First-principles data

Y5HfN6 (C2/m), (010) surface, 5.1 Å film by HSE -> calculated electronic band gap 0.00 eV
Ru2SiW, (110)-oriented slab, thickness ≈ 8 Å, indices referred to the ordered cell, Fe substituted for the outermost Ru by r²SCAN (remark: doubtful) -> E_vac − EF 4.46 eV
monoclinic Al4As7GaIn3Sb (Pm, no. 6) by HSE -> mean separation ⟨d⟩ between antimony and its 4 closest neighbors 2.647 Å, mean separation ⟨d⟩ between arsenic and its 4 closest neighbors 2.543 Å
trigonal Al3CuPd2(11-20) surface (P-3m1, no. 164), 4.3 Å thick by PET-OMat-S (machine-learned potential) -> surface formation energy 1.08 J/m^2
Ba2CuZnO4 (P4/mmm), neutral H interstitial, 32-atom cell, from the pure elements by r²SCAN -> energy of formation 0.50 eV
cubic CmCd3O4 (Pm-3m, no. 221) by GGA-PBEsol -> formation enthalpy -1.54 eV/atom
Cs2BiF6 (P-3m1) by r²SCAN -> volume per atom 20.4 Å³/atom
rhombohedral Bi6I12PbPt (R-3, no. 148), substitutional bromine impurity at the iodine site (Br_I) (3-fold site), substitution level 1/24 by r2SCAN+D3(BJ) -> substitution energy -0.27 eV
rhombohedral AcCuF6(11-20) surface (R-3m, no. 166), 10.7 Å thick by vdW-DF2 (remark: doubtful: it includes the strain energy of another functional's geometry) -> surface formation energy 0.45 J/m^2
In3Ga3PSb5 (Pmm2), neutral Ga-on-Sb antisite (site 2 of 3), 24-atom cell by HSE -> density of states within about 0.4 eV of the Fermi energy 0.226 states/eV per atom
trigonal Al2Mg2S3Te2 (P-3m1, no. 164), free-standing 2D crystal, 2-layer-thick film by rVV10 -> cleavage energy 0.33 J/m^2
orthorhombic BeHgS3Zn (Imm2, no. 44), substitutional arsenic impurity at the sulfur site (As_S) (next to 2 Be), substitution level 1/15 by HSE -> calculated max. energy gap near EF 1.132 eV, calculated gap between the highest occupied and lowest unoccupied levels 0.807 eV, total spin magnetic moment of the cell 1 μ_B, maximum local spin moment 0.240 μ_B
CsRbLi2Se2 (P4mm), neutral Se vacancy (site 1 of 2), 48-atom cell by BLYP+D3 -> calculated max. energy gap near EF 1.816 eV, calculated gap between the highest occupied and lowest unoccupied levels 0.863 eV
orthorhombic MgN3Zr2(001) surface (Pnma, no. 62), 4.8 Å thick by HSE -> density of states within about 0.2 eV of the Fermi energy 0.253 states/eV per atom
monoclinic F6FeY (C2/m, no. 12) by SevenNet-0 (machine-learned potential) (remark: without LO-TO splitting) -> highest-frequency Γ mode without LO–TO splitting 535 cm^-1
trigonal Ga4In4S3Se5 (P3m1, no. 156), neutral sulfur monovacancy (V_S) (site 3 of 3), 48-atom supercell, referenced to the pure elements by rVV10 -> energy of formation 2.79 eV
monoclinic CdGa2O6Sn (C2/c, no. 15), substitutional indium impurity at the tin site (In_Sn), substitution level 1/4 by GGA-PBEsol -> calculated max. energy gap near EF 1.501 eV, calculated gap between the highest occupied and lowest unoccupied levels 0.000 eV
tetragonal CoFeRh2 (I-4m2, no. 119) by GGA-PBEsol -> elastic stiffness coefficient c12 190.9 GPa, elastic stiffness coefficient c13 163.0 GPa, elastic stiffness coefficient c33 341.8 GPa, elastic stiffness coefficient c44 152.1 GPa, maximum local spin moment 2.589 μ_B, ν_VRH 0.280
TiNi5 (Cmmm) by LDA -> calculated electronic band gap 0.00 eV
BaZnGa2Al (I-4m2), neutral Al-on-Zn antisite, 25-atom cell, from the pure elements by r2SCAN-L (remark: doubtful: it includes the strain energy of another functional's geometry) -> energy of formation -0.16 eV
Pt3AuZn2 (P4/mmm), (110) surface, 8.0 Å film by r²SCAN -> density of states within about 0.2 eV of the Fermi energy 0.386 states/eV per atom
SrV3O7 (Pmmn) by PBEsol+U+SOC -> maximum local spin moment 1.046 μ_B, largest absolute orbital contribution to an atom's magnetic moment 0.013 μ_B
TaW2Mo (Fm-3m) by PET-OMAD-S (machine-learned potential) -> G_Hill 94.99 GPa, E_Hill 254.0 GPa, elastic stiffness coefficient c11 397.8 GPa, elastic stiffness coefficient c12 190.8 GPa, elastic stiffness coefficient c44 89.71 GPa, ν_VRH 0.337
tetragonal CuPt4RhTi6 (I4/mmm, no. 139) by PET-OMAD-S (machine-learned potential) -> transverse acoustic velocity vT in polycrystalline form 2.379 km/s, Debye characteristic temperature from elastic data 325.0 K
LaCoSb2 (P4/nmm), (100) surface, 4.3 Å film by WC (remark: doubtful: the gap is so narrow that the bands may be crossed or inverted) -> calculated electronic band gap 0.11 eV
tetragonal NiTi2(101) surface (I4/mmm, no. 139), 14.2 Å thick by LDA -> density of states within about 0.2 eV of the Fermi energy 1.015 states/eV per atom
trigonal O8W2Zr (P-3m1, no. 164), free-standing 2D crystal, 2-layer-thick film by HSE12s+SOC -> calculated direct band gap 5.117 eV; vs lab value: bulk O8W2Zr (P213): band gap = 4.0 eV (powder)
tetragonal Ge2Mo5Ti (P-4m2, no. 115), neutral molybdenum monovacancy (V_Mo) (next to 2 Ti), supercell of 32 atoms by HSE -> density of states within about 0.4 eV of the Fermi energy 0.405 states/eV per atom
monoclinic CoSb2 (P21/c, no. 14) by r²SCAN -> density of states within about 0.4 eV of the Fermi energy 0.218 states/eV per atom
monoclinic As3Hf8Ni4P (Cm, no. 8) by optB88-vdW (remark: doubtful: it includes the strain energy of another functional's geometry) -> formation enthalpy -0.82 eV/atom
rhombohedral Ge3N8Si2Sn (R-3m, no. 166), neutral tin monovacancy (V_Sn), supercell of 56 atoms by mBJ -> calculated max. energy gap near EF 0.780 eV, calculated gap between the highest occupied and lowest unoccupied levels 0.000 eV
orthorhombic AlNi2Si3TaTi (Pmm2, no. 25) by MACE-MPA-0 (machine-learned potential) (remark: doubtful: the cell and its end members may not have kept one structure) -> ΔE_mix vs. Pmm2 TiTaNi2Al4 and Pmm2 TiTaNi2Si4 -3.315 meV atom⁻¹